Simulation summary

Formula  Symmetry  System  Functional  Remark  Formation enthalpy [eV per atom]  experiment
SnHgS2  Amm2, no. 38  -  rev-vdW-DF2  -  -0.27  -
Pd5Al  P4/mmm  -  PET-OMat-S (machine-learned potential)  -  -0.40  -
AlAg6Ti  Pmm2, no. 25  -  PET-OMat-S (machine-learned potential)  -  0.02  -
CaLaPt2Ni6B2  P6/mmm  -  r2SCAN  -  -0.55  -
SrCa2Ni9  R-3m  -  PBEsol  -  -0.09  -
ZrPt4S7Se3  P3m1  -  PET-OMat-S (machine-learned potential)  doubtful: it includes the strain energy of another functional's geometry  -0.58  -
inverse perovskite SnCa3O  -  -  mBEEF  -  -1.72  -
HgMg3TeSe3  Imm2, no. 44  -  PET-OMat-S (machine-learned potential)  -  -0.90  -
Zn3Mn2Hf  P4/mmm, no. 123  -  HSE06  not the ground state  -0.11  -
Sn2Pd5Ag5  Pmmm, no. 47  Pmmm atomic arrangement with 67% mixed pairs  PBEsol  -  -0.23  -
Sb2InSn  Cmmm, no. 65  -  RPA@r²SCAN  doubtful: it includes the strain energy of another functional's geometry  0.00  -
MgMoO4 (magnesium molybdate)  C2/c, no. 15  -  r²SCAN+rVV10  -  -2.49  MgMoO4 (C2/m): formation enthalpy = -329.9 kcal/mol, or -2.384 eV/atom (298 K)
Pb2Mg2P3As  C2, no. 5  -  r2SCAN  -  -0.23  -
NbTi3O8  Cmmm, no. 65  -  MACE-MPA-0 (machine-learned potential)  -  -2.83  -
Nb3NiO8  Cm  -  PBEsol  -  -2.32  -
Ir3CoGe2  P3m1, no. 156  -  OFR2  doubtful: it includes the strain energy of another functional's geometry  -0.07  -
InTaF6  R-3  -  LDA  doubtful: it includes the strain energy of another functional's geometry  -3.09  -
Ge2TeSe6  P-31m, no. 162  -  rev-vdW-DF2  -  -0.08  -
K2Ga2S3Se  R3m  -  rev-vdW-DF2  -  -0.62  -
ZnFe2Hf2  Immm, no. 71  -  LAK  doubtful: it includes the strain energy of another functional's geometry  0.24  -
Ni2FeS4  C2/m, no. 12  -  HSE06  doubtful: it includes the strain energy of another functional's geometry  -0.33  -
CuNCO  Cmcm  -  rVV10  -  0.25  -
In2IBr  C2/m, no. 12  -  r²SCAN+D3(BJ)  doubtful: it relaxed to a cell whose proportions differ from the given one's by over 8%  -0.73  -
Sn3NiRu2  Cmmm, no. 65  -  vdW-DF-cx  -  -0.05  -